monoclinic Fe₂Mn₅ (C2/c), (001) slab, 12.5 Å thick layer | PBEsol (remark: doubtful) | N(E) within ~0.2 eV of EF 1.226 states/eV per atom | spin polarization near EF 1.61 % | maximum site-projected spin moment 2.925 μB